According to r2SCAN, Sc2MgZrC [P4/mmm] has a rigidity modulus of 74.9 GPa, a modulus of elasticity of 179 GPa, a Poisson's ratio of 0.20, a D_calc of 3.71 g/cm³, a bulk modulus −V(∂P/∂V) of 98.8 GPa and an A^U of 0.03.